Computed values

Crystal & Space group & Case & Theory & Remark & Result & experimental value \\
\hline
WMo3S7Te & P3m1 & neutral H interstitial, 36-atom cell, from the pure elements & DFT (LDA) & doubtful: it includes the strain energy of another functional's geometry & defect formation energy 0.52 eV & - \\
löllingite-type ruthenium diarsenide & - & (010) surface, 6.2 Å slab & DFT-r2SCAN & - & specific surface energy 1.37 J m-2 & - \\
ScNbPS$_{2}$ & R3m, no. 160 & two-dimensional crystal, layer count 3 & PBE+D3(BJ) & - & DOS near E$_{F}$ (about ±0.2 eV) 0.439 states/eV per atom & - \\
TaWMo2Se8 & Pmm2 & I substituting for Se (next to 1 Mo and 2 W), 1 in 16 & PBE+D3(BJ) & - & substitutional energy 0.80 eV & - \\
CaPbF$_{4}$ & P2$_{1}$/m, no. 11 & - & DFT-PBEsol & - & cell volume per atom 14.1 A^3/atom & - \\
rock-salt lead telluride & Fm-3m, no. 225 & (110) surface, 9.1 Å slab & DFT (LDA) & doubtful: it includes the strain energy of another functional's geometry & specific surface energy 0.40 J m-2 & - \\
Ni$_{3}$In$_{2}$Bi$_{2}$ & C2/m, no. 12 & (001) surface, 10.2 Å slab & DFT (LDA) & - & workfunction 4.48 eV & - \\
γ-Y2Si2O7 & P21/c & (010) surface, 5.4 Å film & DFT-r2SCAN & - & specific surface energy 1.24 J m-2 & - \\
NbWS$_{2}$Se$_{2}$ & Cm, no. 8 & two-dimensional crystal, 1-layer & PET-OMAD-S (machine-learned potential) & doubtful: it includes the strain energy of another functional's geometry & heat of formation -0.87 eV per atom & - \\
CoNiCu & P3m1, no. 156 & (11-20) surface, 6.2 Å slab & DFT-PBEsol & - & DOS near E$_{F}$ (about ±0.2 eV) 1.142 states/eV per atom; spin polarisation of the electronic states near the Fermi level -69.96 %; largest on-site spin moment 1.837 μ_B & - \\
Cd$_{2}$Sn$_{2}$GeO$_{8}$ & P-1, no. 2 & vanadium dopant on a tin site, substitution level 1/4 & SCAN & doubtful: it includes the strain energy of another functional's geometry & substitutional energy -2.76 eV & - \\
cubic ReO3 & Pm-3m & neutral Re vacancy, 32-atom cell, Re-rich & LAK & doubtful: it includes the strain energy of another functional's geometry & defect formation energy 12.73 eV & - \\
InGaAsSb & Pmm2, no. 25 & - & DFT-r2SCAN & - & cell volume per atom 28.7 A^3/atom & - \\
TiVO4 & Cmmm & neutral O vacancy (next to 2 Ti and 1 V), 24-atom cell & DFT-PBEsol & - & net spin magnetic moment per cell 5.995 μ_B; largest on-site spin moment 1.383 μ_B & - \\
wurtzite InN & P63mc & (11-20) surface, 3.5 Å film & PW91 & - & theoretical smallest valence-to-conduction band gap at the same k-point 1.456 eV & bulk InN (P63mc): band gap = 0.7 eV (300 K, direct) \\
1T-platinum diselenide & P-3m1, no. 164 & with +2.4% equibiaxial strain applied parallel to (0001) & DFT-r2SCAN & - & DOS near E$_{F}$ (about ±0.4 eV) 0.228 states/eV per atom & - \\
Zn$_{5}$SSe$_{4}$ & Cm, no. 8 & Zn$_\text{i}^{0}$, supercell size: 30 atoms, reference: pure elements & DFT-PBE & - & defect formation energy 2.65 eV & - \\
Pr2O3 & P-3m1 & - & WC & - & DOS near E$_{F}$ (about ±0.2 eV) 1.865 states/eV per atom; spin polarisation of the electronic states near the Fermi level 100 %; largest on-site spin moment 1.908 μ_B & - \\
CdSnO$_{3}$ (cadmium metastannate) & C2/m, no. 12 & (001) surface, 7.2 Å slab & DFT-PBE & - & mean distance to the closest neighbouring atom 2.071 Å; slab thickness d between the centres of the outermost atoms 7.150 Å; smallest interatomic separation 2.042 Å & - \\
LaIrP & I4$_{1}$md, no. 109 & (110) surface, 4.4 Å slab & DFT-r2SCAN & doubtful: it includes the strain energy of another functional's geometry & specific surface energy 1.13 J m-2 & - \\
α-quartz germanium dioxide & P3$_{2}$21, no. 154 & (0001) surface, 9.5 Å slab & DFT-PBEsol & - & specific surface energy 0.67 J m-2 & - \\
Ca$_{2}$PbO$_{4}$ (calcium plumbate) & Pbam, no. 55 & (010) surface, 9.7 Å slab & DFT-PBEsol & - & ionization potential 5.25 eV & - \\
tetragonal BiOBr & P4/nmm & sheet, 2 layers & HSE06@PBE & - & CBM depth below vacuum 4.61 eV & - \\
cubic lanthanum oxide & Ia-3, no. 206 & Lu$_\text{La}$ (site 2 of 2), substitution level 1/16 & DFT-r2SCAN & - & substitutional energy -0.09 eV & - \\